Simulation summary

At the MS2 level, monoclinic barium bismuth oxide in C2/m (remark: doubtful: it includes the strain energy of another functional's geometry) shows an energy of formation of -2.01 eV per atom.
According to HSE06, Pb3Si in Pmma has an energy of formation of 0.38 eV per atom.